At the r²SCAN level, La₂NiPdZn₄ (Amm2) shows an elastic shear modulus of 25.9 GPa, a Young's modulus of 69.9 GPa, a ν of 0.35, a mass density of 7.59 g/cm³, a K of 73.3 GPa and a universal elastic anisotropy (AU) of 2.5.

At the r2SCAN+U level, KMnF₄ (P2₁/c) shows an elastic shear modulus of 16.8 GPa, a Young's modulus of 44.6 GPa, a ν of 0.33, a mass density of 3.31 g/cm³, a K of 41.3 GPa and a universal elastic anisotropy (AU) of 6.5.

At the r²SCAN level, LaPtIn5 (P4/mmm) shows an elastic shear modulus of 34.7 GPa, a Young's modulus of 89.6 GPa, a ν of 0.29, a mass density of 8.74 g/cm³, a K of 71.0 GPa and a universal elastic anisotropy (AU) of 0.13.

At the r2SCAN+rVV10 level, LaY₃Te₄ (Cmmm) shows an elastic shear modulus of 25.3 GPa, a Young's modulus of 67.2 GPa, a ν of 0.33, a mass density of 6.32 g/cm³, a K of 66.5 GPa and a universal elastic anisotropy (AU) of 7.6.

According to r2SCAN+rVV10, NH4C2HO4 (P21/c) has an elastic shear modulus of 8.7 GPa, a Young's modulus of 23.5 GPa, a ν of 0.34, a mass density of 1.71 g/cm³, a K of 19.0 GPa and a universal elastic anisotropy (AU) of 6.0.

According to r²SCAN, AgIn (P21/m) has an elastic shear modulus of 15.6 GPa, a Young's modulus of 43.4 GPa, a ν of 0.39, a mass density of 8.83 g/cm³, a K of 61.9 GPa and a universal elastic anisotropy (AU) of 2.2.

At the r²SCAN level, HfTi₃Cu₂ (P4mm) shows an elastic shear modulus of 59.3 GPa, a Young's modulus of 155 GPa, a ν of 0.30, a mass density of 7.76 g/cm³, a K of 131 GPa and a universal elastic anisotropy (AU) of 0.56.

According to r²SCAN, V3Cu2 (I4/mmm) has an elastic shear modulus of 69.0 GPa, a Young's modulus of 180 GPa, a ν of 0.30, a mass density of 7.28 g/cm³, a K of 154 GPa and a universal elastic anisotropy (AU) of 0.72.

According to r²SCAN, RhPdSn₂ (Pmc2₁) has an elastic shear modulus of 40.5 GPa, a Young's modulus of 109 GPa, a ν of 0.34, a mass density of 9.75 g/cm³, a K of 109 GPa and a universal elastic anisotropy (AU) of 3.1.

At the r²SCAN level, MgMo₂Si₂ (P4/mbm) shows an elastic shear modulus of 123 GPa, a Young's modulus of 302 GPa, a ν of 0.23, a mass density of 6.24 g/cm³, a K of 185 GPa and a universal elastic anisotropy (AU) of 0.03.

According to r²SCAN, Ga₃AlP₄ (I-42m) has an elastic shear modulus of 56.0 GPa, a Young's modulus of 139 GPa, a ν of 0.24, a mass density of 3.68 g/cm³, a K of 88.6 GPa and a universal elastic anisotropy (AU) of 0.44.

At the r²SCAN level, thiospinel MgCr₂S₄ shows an elastic shear modulus of 35.8 GPa, a Young's modulus of 94.6 GPa, a ν of 0.32, a mass density of 3.23 g/cm³, a K of 88.4 GPa and a universal elastic anisotropy (AU) of 0.72.

According to r2SCAN+rVV10, PtGeSeS2 (C2/m) has an elastic shear modulus of 15.1 GPa, a Young's modulus of 38.7 GPa, a ν of 0.29, a mass density of 6.04 g/cm³, a K of 23.6 GPa and a universal elastic anisotropy (AU) of 4.4.

According to r²SCAN, LaRhSe₃ (Pnma) has an elastic shear modulus of 39.8 GPa, a Young's modulus of 103 GPa, a ν of 0.30, a mass density of 7.13 g/cm³, a K of 84.2 GPa and a universal elastic anisotropy (AU) of 0.68.

At the r2SCAN+U level, CuTi3Sn2(PO4)6 (P1) shows an elastic shear modulus of 26.8 GPa, a Young's modulus of 68.5 GPa, a ν of 0.28, a mass density of 3.61 g/cm³, a K of 49.5 GPa and a universal elastic anisotropy (AU) of 5.8.

According to r²SCAN, SrCuAl (C2/m) has an elastic shear modulus of 22.5 GPa, a Young's modulus of 55.9 GPa, a ν of 0.24, a mass density of 4.05 g/cm³, a K of 33.9 GPa and a universal elastic anisotropy (AU) of 2.1.

At the r²SCAN level, Cu₅Ge (R32) shows an elastic shear modulus of 44.4 GPa, a Young's modulus of 121 GPa, a ν of 0.37, a mass density of 9.00 g/cm³, a K of 151 GPa and a universal elastic anisotropy (AU) of 0.70.

At the r²SCAN level, Zr₃Ru₂Ga₄ (C2/m) shows an elastic shear modulus of 53.0 GPa, a Young's modulus of 141 GPa, a ν of 0.33, a mass density of 7.96 g/cm³, a K of 130 GPa and a universal elastic anisotropy (AU) of 1.6.

At the r²SCAN level, ZnSiF₆ (R-3) shows an elastic shear modulus of 39.1 GPa, a Young's modulus of 87.9 GPa, a ν of 0.12, a mass density of 3.90 g/cm³, a K of 34.1 GPa and a universal elastic anisotropy (AU) of 2.5.

According to r2SCAN+rVV10, Gd₃Au₃Bi₄ (I-43d) has an elastic shear modulus of 39.2 GPa, a Young's modulus of 101 GPa, a ν of 0.29, a mass density of 12.2 g/cm³, a K of 79.9 GPa and a universal elastic anisotropy (AU) of 0.02.

At the r2SCAN+U level, GaCrIrO₆ (P4₂nm) shows an elastic shear modulus of 108 GPa, a Young's modulus of 280 GPa, a ν of 0.30, a mass density of 7.49 g/cm³, a K of 232 GPa and a universal elastic anisotropy (AU) of 1.7.

According to r²SCAN, K₃Au₅Pb (Imma) has an elastic shear modulus of 16.5 GPa, a Young's modulus of 44.2 GPa, a ν of 0.34, a mass density of 9.12 g/cm³, a K of 44.8 GPa and a universal elastic anisotropy (AU) of 0.75.

According to r²SCAN, YGe (Cmcm) has an elastic shear modulus of 57.2 GPa, a Young's modulus of 139 GPa, a ν of 0.22, a mass density of 5.87 g/cm³, a K of 82.0 GPa and a universal elastic anisotropy (AU) of 0.30.

At the r²SCAN level, Ti2Ni3 (Cmcm) shows an elastic shear modulus of 54.4 GPa, a Young's modulus of 148 GPa, a ν of 0.36, a mass density of 7.16 g/cm³, a K of 181 GPa and a universal elastic anisotropy (AU) of 0.88.